Within DFT (PBEsol), the band of the O-H stretch of OH bonded to Hf (the higher in wavenumber of 2 such; one mode per cell) at the reacting site after the step Hf-O-H* + Ti(OMe)4 → Hf-O-Ti(OMe)3* + MeOH (earlier: HfCl4 binds at O-H and loses Cl as HCl, then H2O replaces the grafted group's Cl with OH, releasing HCl (three times)) on SiO₂(101) (α-cristobalite, 4.9 single silanols/nm²) (1.6 nm² cell) (remark: not checked against measurements; the product may have lower forms) is found to have an infrared intensity (per cell, field normal to the surface) of 4.9 km/mol.
Within rev-vdW-DF2, the band of the N-C stretch of CH2 bonded to C and N (mixed with the C-C stretch of CH3 bonded to C; the lower in wavenumber of 2 such; one mode per cell) at the reacting site after the step O-H* + Hf(NEtMe)4 → O-Hf(NEtMe)3* + HNEtMe on Si(100)-(2×1) with 0.5 ML OH and 0.5 ML H (one of each on every dimer, OH all on one side of the row) (1.2 nm² cell) (remark: not checked against measurements; the product may have lower forms) is found to have an infrared intensity (per cell, field normal to the surface) of 2.3 km/mol.
Within r²SCAN+rVV10, the band of the C-C stretch of CH3 bonded to C (mixed with the rock of CH3 bonded to C; the higher in wavenumber of 2 such; one mode per cell) at the reacting site after the step O-H* + Ru(EtCp)(dmpd) → O-Ru(EtCp)* + Hdmpd (dmpd = 2,4-dimethylpentadienyl) on hydroxylated (1̄11) face of monoclinic-phase HfO₂ with singly coordinated OH at 2.3 nm⁻² and bridging OH at 2.3 nm⁻² (1.3 nm² cell) (remark: not checked against measurements; the product may have lower forms) is found to have an infrared intensity (per cell, field normal to the surface) of 1.1 km/mol.
Within r²SCAN+rVV10, the band of the symmetric Mo-C stretch of CH2 bonded to C and three Mo (mixed with the skeletal bend at CH2 bonded to C and three Mo; skeletal bend at Mo bonded to C and 10 Mo; one mode per cell) at the reacting site after the step ZnEt2 → ZnEt* + Et* on pristine Mo(110) (1.1 nm² cell) (remark: not checked against measurements; the product may have lower forms) is found to have an infrared intensity (per cell, field normal to the surface) of 0.0 km/mol.
The band of the rock of CH3 bonded to three Ru (the lower in wavenumber of 2 such; one mode per cell) at the reacting site after the step OMe* → O* + CH3* (earlier: OMe is adsorbed alone) on bare Ru(0001) (1.0 nm² cell) was studied in rev-vdW-DF2 (remark: not checked against measurements; the product may have lower forms), where its infrared intensity (per cell, field normal to the surface) equals 0.0 km/mol.
The band of the antisymmetric Si-Cl stretch of Cl bonded to Si (one mode per cell) at the reacting site after the step N-H* + SiHCl3 → N-SiHCl2* + HCl on β-Si₃N₄(0001) (NH₂: 6.0 nm⁻², NH: 6.0 nm⁻²) (1.5 nm² cell) was studied in DFT (PBEsol) (remark: not checked against measurements; the product may have lower forms; less sure, as it couples to atoms that were held; rough, from few k-points), where its infrared intensity (per cell, summed over both in-plane directions) equals 11 km/mol.
Within DFT (PBEsol), the band of the umbrella of CH3 bonded to Si (3 modes per cell) at the reacting site before the step O-SiMe3* + TiCl4 → O-TiCl3* + SiMe3Cl (earlier: SiMe3(NMe2) binds at O-H and loses NMe2 as HNMe2) on hydroxylated α-Al₂O₃(0001) slab bearing 15.3 bridging OH per square nanometer of surface (1.4 nm² cell) (remark: not checked against measurements; rough, from few k-points) is found to have an infrared intensity (per cell, summed over both in-plane directions) of 100 km/mol.
Within r²SCAN+rVV10, the band of the rock of CH3 bonded to N (mixed with the rock of CH3 bonded to C; the higher in wavenumber of 2 such; 3 modes per cell) at the reacting site after the step N-H* + Hf(NEtMe)4 → N-Hf(NEtMe)3* + HNEtMe on AlN(101̄0) passivated with one NH₂ group on every outermost Al and one H atom on every outermost N (0.9 nm² cell) (remark: not checked against measurements; noisy force constants; the product may have lower forms) is found to have an infrared intensity (per cell, field normal to the surface) of 4.9 km/mol.
The band of the symmetric N-H stretch of NH2 bonded to two Ir (2 modes per cell) at the reacting site after the step N2H4 → NH2* + NH2* (N2H4 dissociates at its N-N bond) on pristine Ir(111) (1.0 nm² cell) was studied in DFT (PBEsol) (remark: not checked against measurements; the product may have lower forms), where its infrared intensity (per cell, field normal to the surface) equals 0.6 km/mol.
The band of the bend of OH bonded to Ga and In (mixed with the bend of OH bonded to two Zn; the 3rd highest in wavenumber of 3 such; one mode per cell) at the reacting site before the step O-H* + O-AlMe2* → (O)2AlMe* + CH4 (earlier: AlMe3 monomer binds at O-H and loses Me as CH4) on amorphous InGaZnO₄ slab bearing 6.9 OH per square nanometer of surface (1.2 nm² cell) was studied in r²SCAN+rVV10 (remark: not checked against measurements; one small patch, and a learned potential made the glass; noisy force constants), where its infrared intensity (per cell, field normal to the surface) equals 1.0 km/mol.